underdense amorphous InGaZnO4 of density 4.75 g/cm³, In atom (with a share of the trapped electrons; neighbours O at 2.08, 2.19 and 2.24 Å; nearest metal Zn at 2.59 Å; 1.79 Å from the defect) at an O vacancy (charge 0; the missing O was bonded to 2 In and 1 Zn; nearest metals In at 1.8 Å, Zn at 2.2 Å, In at 2.5 Å, Ga at 3.3 Å and In at 3.6 Å)
functional: r2SCAN
remark: a learned potential made the glass; includes a lasting rearrangement of the glass
increase in s-electron count within the atomic sphere relative to the same atom without the defect: 0.19